Simulation summary

r2SCAN+rVV10 run on alpha-cristobalite SiO2 (101) surface carrying 4.9 × 10¹⁴ single silanols/cm², band of the bend of CH bonded to two C and Ru (mixed with the C-C stretch of CH bonded to two C and Ru; the 4th highest in wavenumber of 5 such; 2 modes per cell) at the reacting site after the step O-H* + RuCp2 → O-Ru(C5H5)* + CpH, cell area 1.6 nm² (remark: not checked against measurements; the product may have lower forms) finished: IR intensity per cell with the field normal to the surface = 0.9 km/mol